{"formula": "SrPdZnGe2", "sg": "I-4m2, No. 119", "case": "(100) facet, 4.3 Å thin film", "xc": "PBEsol", "surface energy per unit area [J/m²]": 0.98}
{"formula": "TiPtCuAl", "sg": "F-43m, No. 216", "case": "(110) facet, 6.5 Å thin film", "xc": "HSE06", "remark": "doubtful: it includes the strain energy of another functional's geometry", "surface energy per unit area [J/m²]": 1.88}